| Formula | expt. | Theory | Remark | Result |
|---|---|---|---|---|
| BiFeO3(11-20)/SiC(110) (F-43m) heterojunction | - | r2SCAN+rVV10 with HSE06 band edges | - | ΔE_v (BiFeO3 relative to SiC) -1.31 eV; ΔE_c (BiFeO3 relative to SiC) -0.15 eV |
| Sb2S3(100)/InP(100) heterojunction | - | r2SCAN+rVV10 with HSE06 band edges | - | ΔE_v (Sb2S3 relative to InP) -0.44 eV; ΔE_c (Sb2S3 relative to InP) -0.04 eV |
| I-4 Hg2GeSe4(001) on R-3m Ba3As2O8(01-15) | - | r2SCAN+rVV10 with HSE06 band edges | - | ΔE_v (Hg2GeSe4 relative to Ba3As2O8) 2.30 eV; ΔE_c (Hg2GeSe4 relative to Ba3As2O8) -2.84 eV |
| Sc2Te3(001)/CaCl2(110) heterojunction | - | r2SCAN+rVV10 with HSE06 band edges | - | ΔE_v (Sc2Te3 relative to CaCl2) 4.00 eV; ΔE_c (Sc2Te3 relative to CaCl2) -2.71 eV |
| HfO2(010) (Pbca)/Ta3N5(110) heterojunction | - | r2SCAN+rVV10 with HSE06 band edges | - | ΔE_v (HfO2 relative to Ta3N5) -2.68 eV; ΔE_c (HfO2 relative to Ta3N5) 1.09 eV |
| Fm-3m GeTe(111) on R-3 SbI3(0001) | - | r2SCAN+rVV10 with HSE06 band edges | - | ΔE_v (GeTe relative to SbI3) 1.97 eV; ΔE_c (GeTe relative to SbI3) 0.06 eV |
| Ge(110)/InP(110) heterojunction | the interface of Ge with InP: valence band offset = 0.64 eV (Ge's edge is the higher, (110) face, amorphous Ge on InP(110), photoemission) | r2SCAN+rVV10 with HSE06 band edges | - | ΔE_v (Ge relative to InP) 0.88 eV |
| P-4m2 AlInAs2(112) [zincblende (110)] on F-43m CdSe(110), fit 2 | - | r2SCAN+rVV10 | not checked against measurements | ΔE_v (AlInAs2 relative to CdSe) 0.55 eV; ΔE_c (AlInAs2 relative to CdSe) 0.76 eV |
| FeP2(101)/K2HgO2(001) heterojunction | - | r2SCAN+rVV10 with HSE06 band edges | - | ΔE_v (FeP2 relative to K2HgO2) 0.14 eV; ΔE_c (FeP2 relative to K2HgO2) -1.53 eV |
| P63mc GaN(10-10) on Pna21 ZnCl2(110) | - | r2SCAN+rVV10 with HSE06 band edges | - | ΔE_v (GaN relative to ZnCl2) 1.91 eV; ΔE_c (GaN relative to ZnCl2) -0.46 eV |
| F-43m AlAs(110) on F-43m BP(110) | - | r2SCAN+rVV10 with HSE06 band edges | - | ΔE_v (AlAs relative to BP) -0.57 eV; ΔE_c (AlAs relative to BP) -0.55 eV |
| Cu2CdGeTe4(001)/LaCuO2(01-12) heterojunction | - | r2SCAN+rVV10 with HSE06 band edges | - | ΔE_v (Cu2CdGeTe4 relative to LaCuO2) 1.60 eV; ΔE_c (Cu2CdGeTe4 relative to LaCuO2) -1.69 eV |